According to HSE06 on r2SCAN+rVV10 geometries, an NbOI2-type monolayer of NbOCl2 (at -1% biaxial strain, relaxed from a polar start) (remark: not checked against measurements) has a 2D electric polarization in the plane of the sheet of 99 pC/m and a cation effective charge over the full polar displacement of 10.0 e.